With r²SCAN, we obtain for La4Co3Ga16 (P4/mmm) a nearest neighbours (Co–Ga) of 2.45 Å, a nearest neighbours (Ga–Ga) of 2.51 Å and a nearest neighbours (La–Ga) of 3.08 Å.
Calculations on C12H11NO3S2 (P-1) with r2SCAN+rVV10 yield a nearest neighbours (C–H) of 1.08 Å, a nearest neighbours (C–O) of 1.22 Å, a nearest neighbours (C–N) of 1.34 Å, a nearest neighbours (C–C) of 1.37 Å and a nearest neighbours (C–S) of 1.73 Å.
With r²SCAN, we obtain for intermetallic Pd6Au2Zn (C2/m) a nearest neighbours (Pd–Pd) of 2.69 Å, a nearest neighbours (Pd–Zn) of 2.69 Å and a nearest neighbours (Pd–Au) of 2.79 Å.
Calculations on intermetallic ScMgZnAl (Pmmm) with r²SCAN yield a nearest neighbours (Mg–Zn) of 2.88 Å and a nearest neighbours (Sc–Al) of 2.88 Å.
Calculations on intermetallic Mg2Pd2Bi (P4/mbm) with r²SCAN yield a nearest neighbours (Mg–Pd) of 2.75 Å and a nearest neighbours (Pd–Bi) of 2.93 Å.
Calculations on A-site-ordered perovskite Ru4Cu3NaO12 with r2SCAN+U yield a nearest neighbours (Cu–O) of 1.92 Å, a nearest neighbours (Ru–O) of 1.98 Å and a nearest neighbours (Na–O) of 2.64 Å.
With r2SCAN+rVV10, we obtain for the calcium ruthenium bromide Ca3RuBr3 (P21/m) a nearest neighbours (Ru–Ru) of 2.33 Å, a nearest neighbours (Ca–Ru) of 2.85 Å and a nearest neighbours (Ca–Br) of 2.87 Å.
Calculations on the yttrium nickel germanide Y4Ni3Ge12 (Pmm2) with r²SCAN yield a nearest neighbours (Ni–Ge) of 2.27 Å, a nearest neighbours (Ge–Ge) of 2.46 Å and a nearest neighbours (Y–Ge) of 3.01 Å.
With r2SCAN+rVV10, we obtain for the lanthanum gold selenide La6AuSe5 (C2/m) a nearest neighbours (La–Se) of 3.04 Å and a nearest neighbours (La–Au) of 3.05 Å.
Calculations on Ta2Pd4Pt (C2/m) with r²SCAN yield a nearest neighbours (Ta–Pt) of 2.71 Å, a nearest neighbours (Pd–Pd) of 2.72 Å and a nearest neighbours (Ta–Pd) of 2.73 Å.
Calculations on ordered GeI0.5Cl1.5 (C2/m) with r2SCAN+rVV10 yield a nearest neighbours (Ge–Cl) of 2.34 Å and a nearest neighbours (Ge–I) of 2.85 Å.
Calculations on ScIrGe (P4/nmm) with r²SCAN yield a nearest neighbours (Ir–Ge) of 2.56 Å and a nearest neighbours (Sc–Ir) of 2.83 Å.